Computed values

monoclinic LiPa₂Te₆Tl₃ in C2/m / r2SCAN+rVV10 / nearest neighbours (Pa–Te): 3.08 Å / nearest neighbours (Li–Te): 3.11 Å / nearest neighbours (Tl–Te): 3.41 Å
monoclinic MgO₈V₄ in Pm / r2SCAN+U / nearest neighbours (V–O): 1.80 Å / nearest neighbours (Mg–O): 1.93 Å
tetragonal Ir₄Sc₅Si₁₀ in P4/mbm / r2SCAN / nearest neighbours (Si–Si): 2.31 Å / nearest neighbours (Ir–Si): 2.35 Å / nearest neighbours (Sc–Si): 2.77 Å
tetragonal Ba₂GePtRh in P4/nmm / r2SCAN / nearest neighbours (Rh–Ge): 2.49 Å / nearest neighbours (Ba–Pt): 3.09 Å
cubic AlMnO₆Sr₂ in Fm3̄m / r2SCAN+U / nearest neighbours (Al–O): 1.90 Å / nearest neighbours (Mn–O): 1.90 Å / nearest neighbours (Sr–O): 2.69 Å
rhombohedral Cl₆HgTh in R3̄ / r2SCAN+rVV10 / nearest neighbours (Hg–Cl): 2.67 Å / nearest neighbours (Th–Cl): 2.69 Å
orthorhombic Ge₂Sr₃Zn₃ in Cmcm / r2SCAN / nearest neighbours (Zn–Ge): 2.50 Å / nearest neighbours (Sr–Zn): 3.19 Å / nearest neighbours (Sr–Ge): 3.26 Å
Li4HoTm3S8 in R-3m / r2SCAN / nearest neighbours (Tm–S): 2.69 Å / nearest neighbours (Li–S): 2.70 Å / nearest neighbours (Ho–S): 2.71 Å
orthorhombic NbSn₅ in Pmma / r2SCAN / nearest neighbours (Nb–Sn): 2.80 Å / nearest neighbours (Sn–Sn): 2.99 Å
hexagonal InRhZr in P6̄2m / r2SCAN / nearest neighbours (Rh–In): 2.68 Å / nearest neighbours (Zr–Rh): 2.88 Å
orthorhombic Bi₂O₈OsSr in Cmmm / r2SCAN / nearest neighbours (Os–O): 1.81 Å / nearest neighbours (Bi–O): 2.16 Å / nearest neighbours (Sr–O): 2.46 Å
orthorhombic BeCrCsSe₃ in Cmcm / r2SCAN+rVV10 / nearest neighbours (Be–Se): 2.21 Å / nearest neighbours (Cr–Se): 2.56 Å / nearest neighbours (Cs–Se): 3.57 Å